Computed values

| crystal | symmetry | functional | result | measured |
|---|---|---|---|---|
| α-cristobalite SiO2 | P41212 | HSE06+BSE | binding energy E<sub>bind</sub> of the lowest momentum-direct exciton 1.328 eV; RI at 589 nm (incl. excitons) 1.544 | refractive index = 1.48 (α-cristobalite, at 589 nm, single value listed); SiO2 (α-quartz, P3121): exciton binding energy = 0.6 eV (single crystal, approximate, absorption edge minus first exciton peak) |
| SrZrO<sub>3</sub> | R-3, #148 | HSE06+BSE | binding energy E<sub>bind</sub> of the lowest momentum-direct exciton 0.913 eV; lowest optically allowed excitonic transition energy 5.473 eV; RI at 589 nm (incl. excitons) 2.039 | - |